Calculated properties

Q: What does optB88-vdW//r2SCAN+rVV10 give for the reaction Mo(C6H6)(C6H6·H)* + H2 → Mo(C6H6·H)(H2)* + C6H6 (with the co-reactant's H-H bond parted) on methylated amorphous SiO2 (a model of SiOCH), with 2.8 Si-CH3 and 1.4 OH per nm², carrying the product of O-H* + Mo(C6H6)2 → O-Mo(C6H6)(C6H6·H)* (1.45 nm² surface unit cell) (remark: not checked against measurements; one patch of a glass that a learned potential made; the slab may have a lower form)?
A: The overall reaction energy, separated reactants to separated products is 0.67 eV.

Task: estimate the ωB97M-V//r2SCAN+rVV10 with a CCSD(T) cluster correction result for the reaction Si-H* + Si3H8 → Si-SiH2(SiH3)* + SiH4 on Si(110) surface with each topmost Si atom capped by one hydrogen atom (1.25 nm² surface unit cell) (remark: not checked against measurements).
Answer: energy of the adsorbed products relative to the separated reactants -0.56 eV, overall reaction energy, separated reactants to separated products -0.35 eV and desorption energy of the gaseous by-product 0.21 eV

Task: estimate the HSE06-D3(BJ)//r2SCAN+rVV10 result for the reaction [C2H3O2]* + HfCpCl3 → Cl* + [C2H3O2]Hf(C5H5)Cl2* (HfCpCl3 = trichloro(cyclopentadienyl)hafnium) at a full inhibitor layer of acetic acid (bound by AcOH + OH* → C2H3O2* + H2O; 6.7 per nm²), less one molecule per cell, on amorphous HfO$_2$ film surface with an areal OH density of 6.7/nm² (1.19 nm² surface unit cell) (remark: not checked against measurements; one patch of a glass that a learned potential made; other bonds change too).
Answer: energy of the adsorbed products relative to the separated reactants -0.34 eV

Task: estimate the rev-vdW-DF2//r2SCAN+rVV10 result for the reaction C4H12NSi* → CH3* + C3H9NSi* at a full inhibitor layer of bis(dimethylamino)dimethylsilane (bound by SiMe2(NMe2)2 → SiC4H12N* + C2H6N*; 1.1 per nm²) on bare (100) face of TiN (1.78 nm² surface unit cell) (remark: r2SCAN+rVV10 missed its lab check on layers' densities and losses; the products may lie far above their lowest places).
Answer: heat of reaction at the DFT energy level (ΔE), to adsorbed products 1.49 eV

Q: What does RPBE//r2SCAN+rVV10 give for the reaction Si(OH)(OtBu)3 → C12H27O4Si* + H* (by O-H scission; Si(OH)(OtBu)3 = tris(tert-butoxy)(hydroxy)silane) on clean copper (111) surface (1.48 nm² surface unit cell) (remark: not checked against measurements)?
A: The ΔE$_r$ for forming the adsorbed products from the non-interacting reactants, with the surface annealed is 1.29 eV.

Q: What does rev-vdW-DF2//r2SCAN+rVV10 give for the reaction CoCp(CO)2 → Co(C5H5)(CO)* + CO* (CoCp(CO)2 = dicarbonyl(cyclopentadienyl)cobalt) at a full inhibitor layer of aniline (bound by aniline → C6H6N* + ½ H2; 2.0 per nm²), less one molecule per cell, on bare Co(0001) (1.47 nm² cell) (remark: not checked against measurements)?
A: The energy of the adsorbed products relative to the separated reactants is -3.26 eV.

Q: What does r2SCAN+rVV10 give for the reaction Cu(dmap)2 → C10H23CuN2O2* + H* (by C-H scission; Cu(dmap)2 = bis(1-dimethylamino-2-propoxo)copper) on clean ruthenium (0001) surface (1.57 nm² surface unit cell) (remark: not checked against measurements; other bonds change too)?
A: The energy of the adsorbed products relative to the separated reactants is -4.97 eV.

Q: What does r2SCAN+rVV10 give for the reaction HfCp(NMe2)3 → C11H22HfN3* + H* (by C-H scission, on the surface's metal atoms; HfCp(NMe2)3 = (cyclopentadienyl)tris(dimethylamido)hafnium) on Mo(110) surface covered by half a monolayer of oxygen on triply coordinated sites in a (2×1) pattern (1.12 nm² surface unit cell) (remark: not checked against measurements; other bonds change too)?
A: The energy of the adsorbed products relative to the separated reactants is -2.85 eV.

Q: What does optB88-vdW//r2SCAN+rVV10 give for the reaction Si-H* + Ru(PhEt)(Et-chd) → Si-Ru(Et-chd)(PhEt·H)* (Ru(PhEt)(Et-chd) = (1-ethyl-1,4-cyclohexadiene)(ethylbenzene)ruthenium) on hydrogen-terminated 4H-SiC(0001) surface with one H bonded to each topmost Si (0.98 nm² surface unit cell) (remark: not checked against measurements; on the hexagonally stacked one of this polytype's two terraces)?
A: The energy of the adsorbed products relative to the separated reactants is 1.48 eV.

Q: What does r2SCAN+rVV10 give for the reaction Hf(MeCp)2Me2 → C14H19Hf* + H* (by C-H scission; Hf(MeCp)2Me2 = dimethylbis(methylcyclopentadienyl)hafnium) at a full inhibitor layer of acetic acid (bound by AcOH → C2H3O2* + ½ H2; 7.4 per nm²), less one molecule per cell, on bare W(110) (1.48 nm² cell) (remark: not checked against measurements; a product has no bond to the surface, and might desorb)?
A: The energy of the adsorbed products relative to the separated reactants is 0.70 eV.

Task: estimate the RPBE//r2SCAN+rVV10 result for the reaction C4H12NSi* → CH3* + C3H9NSi* at a full inhibitor layer of bis(dimethylamino)dimethylsilane (bound by SiMe2(NMe2)2 → SiC4H12N* + C2H6N*; 1.3 per nm²) on bare cubic-phase TaN(100) with a distortion (1.54 nm² surface unit cell) (remark: r2SCAN+rVV10 missed its lab check on layers' densities and losses; a structure isn't fully relaxed; its electronic state is in doubt; the ideal slab's distortion is peculiar to this cell; the products may lie far above their lowest places).
Answer: heat of reaction at the DFT energy level (ΔE), to adsorbed products 0.59 eV

Q: What does optB88-vdW//r2SCAN+rVV10 give for the reaction Ru(tmm)(CO)3 → Ru(tmm)(CO)2* + CO (Ru(tmm)(CO)3 = tricarbonyl(trimethylenemethane)ruthenium) at a full inhibitor layer of acetylacetone (enol) (bound by Hacac + OH* → C5H7O2* + H2O; 2.5 per nm²) on model ruthenium native oxide, disordered RuO$_2$ on Ru(0001), OH density 3.8 per nm² (1.57 nm² surface unit cell) (remark: not checked against measurements; its electronic state is in doubt; one patch of a glass that a learned potential made)?
A: The overall reaction energy, separated reactants to separated products is -0.25 eV.

Task: estimate the HSE06-D3(BJ)//r2SCAN+rVV10 result for the reaction [C2H4S2]H* + Ru(EtCp)2 → [C2H4S2]Ru(EtCp)* + EtCpH (Ru(EtCp)2 = bis(ethylcyclopentadienyl)ruthenium) at a full inhibitor layer of 1,2-ethanedithiol (bound by ethanedithiol + NH2* → C2H5S2* + NH3; 3.4 per nm²), less one molecule per cell, on a-Si$_3$N$_4$ surface bearing 4.3 NH$_2$ groups and 4.3 NH groups per nm² (1.16 nm² surface unit cell) (remark: not checked against measurements; its edge-sharing tetrahedra may be unusually reactive; one patch of a glass that a learned potential made; the reference layer relaxed to a lower form; the slab has a lower form).
Answer: energy of the adsorbed products relative to the separated reactants -0.19 eV and overall reaction energy, separated reactants to separated products 1.79 eV

Q: What does optB88-vdW//r2SCAN+rVV10 give for the reaction Ru(tmm)(CO)3 → Ru(tmm)(CO)2* + CO (Ru(tmm)(CO)3 = tricarbonyl(trimethylenemethane)ruthenium) at a full inhibitor layer of bis(dimethylamino)dimethylsilane (bound by SiMe2(NMe2)2 + H* → SiC4H12N* + C2H7N; 2.0 per nm²), less one molecule per cell, on native oxide of molybdenum, modeled as amorphous MoO$_3$ with 4.1 OH per nm² (1.46 nm² surface unit cell) (remark: not checked against measurements; one patch of a glass that a learned potential made)?
A: The energy of the adsorbed products relative to the separated reactants is 0.19 eV and the overall reaction energy, separated reactants to separated products is 0.46 eV.

Task: estimate the HSE06-D3(BJ)//r2SCAN+rVV10 result for the reaction Si-H* + PH2(tBu) → Si-PH(tBu)* + H2 (PH2(tBu) = (tert-butyl)phosphine) on (2×1)-reconstructed Si$_{0.5}$Ge$_{0.5}$(100) with each dimer atom capped by one H (1.22 nm² surface unit cell) (remark: not checked against measurements; one random arrangement of the alloy; the gaseous product is hardly bound there).
Answer: energy of the adsorbed products relative to the separated reactants -0.24 eV

Task: estimate the rev-vdW-DF2//r2SCAN+rVV10 result for the reaction F* + HfCl4 → Cl* + HfFCl3 at a full inhibitor layer of aniline (bound by aniline → aniline*; 0.9 per nm²) on amorphous Al$_2$O$_3$ with a surface F density of 7.2 nm⁻² (1.11 nm² surface unit cell) (remark: not checked against measurements; in the adsorbed product the ligand only bridges to the surface; one patch of a glass that a learned potential made; the slab has a lower form).
Answer: energy of the adsorbed products relative to the separated reactants -1.06 eV

Task: estimate the optB88-vdW//r2SCAN+rVV10 result for the reaction O-H* + MoCl5 → O-MoCl4* + HCl at a full inhibitor layer of butanethiol (bound by BuSH + OH* → C4H9S* + H2O; 3.1 per nm²), less one molecule per cell, on amorphous Ta$_2$O$_5$ film surface with an areal OH density of 4.7/nm² (1.27 nm² surface unit cell) (remark: not checked against measurements; one patch of a glass that a learned potential made; the slab has a lower form).
Answer: overall reaction energy, separated reactants to separated products -0.31 eV